First-principles data

Calculations on a thin (100)-oriented layer of ordered Hf$_{0.5}$Ti$_{0.5}$Ge$_{0.5}$Si$_{1.5}$ (about 9 Å thick (on the ordered crystal's own axes), with Pt for the outermost Ge) with DFT (PBEsol) yield a density of states within about 0.2 eV of the Fermi level of 0.560 states/eV per atom. Calculations on a (111) slab of fcc nickel (5.9 Å film) with revPBE yield a density of states within about 0.2 eV of the Fermi level of 1.701 states/eV per atom, a spin polarisation near the Fermi level of -81.95 % and a largest spin moment on one atom of 0.771 μB. With PBE+D3, we obtain for vulcanite (copper(II) telluride) a density of states within about 0.2 eV of the Fermi level of 0.384 states/eV per atom and a mean Fermi velocity of 6.706 10⁵ m/s. With optB88-vdW, we obtain for the (11-20) surface of Zr2CN (space group R-3m) (9.8 Å film) a density of states within about 0.2 eV of the Fermi level of 0.419 states/eV per atom. With r2SCAN+rVV10, we obtain for the (100) surface of CuSe2 (space group Pnnm) (12.5 Å film) a density of states within about 0.2 eV of the Fermi level of 0.455 states/eV per atom. With DFT (PBEsol), we obtain for hcp Pb (space group P63/mmc) a density of states within about 0.2 eV of the Fermi level of 0.546 states/eV per atom. Calculations on a (010) slab of C54 titanium digermanide (10.7 Å film) with r2SCAN meta-GGA yield a density of states within about 0.2 eV of the Fermi level of 0.470 states/eV per atom. With r2SCAN meta-GGA, we obtain for ZrPtGe2 (space group Pmn21) a density of states within about 0.2 eV of the Fermi level of 0.359 states/eV per atom.